DFT results

compound	system	functional	remark	result
3C-CSi	Mo incorporated on the Si sublattice (Mo_Si)	r2SCAN with HSE06 band edges	less sure for a partly filled d or f shell	E(+2/+1) - E_VBM 0.89 eV; E_CBM - E(+2/+1) 1.34 eV; E(+1/0) - E_VBM 1.45 eV; E_CBM - E(+1/0) 0.78 eV
monoclinic HfO2	La incorporated on the Hf sublattice (La_Hf), N↑ − N↓ equivalent to 3 μB at q = +2 and 2 μB at q = +1	HISS	the same atoms are lower as another defect; the host itself traps this carrier about as well; this method missed its lab check	E(+2/+1) - E_VBM 0.75 eV; E_CBM - E(+2/+1) 5.83 eV